DFT results

Calculations on Ag2BrI (P42cm) with HSE06+D3(BJ) (remark: doubtful: it relaxed to a cell whose proportions differ from the given one's by over 8%) yield a computed band gap Eg of 3.01 eV.
Calculations on Hg2Zn3S5 (R3m) with DFT (r2SCAN) (remark: without LO-TO splitting) yield a highest phonon wavenumber at q = 0 (without LO–TO splitting) of 337 cm^-1.
With HSE12s, we obtain for Y2CrN (R-3m) ((0001) in-plane biaxial strain of +1.5%) a computed band gap Eg of 0.00 eV.
Calculations on In2Ga2TiN5 (R3m) with DFT (r2SCAN) yield a mean density of states in a window of roughly ±0.2 eV centred on EF of 0.138 states/eV per atom, a spin polarisation near the Fermi level of 13.52 % and a largest single-site spin moment (m_max) of 0.438 Bohr magnetons.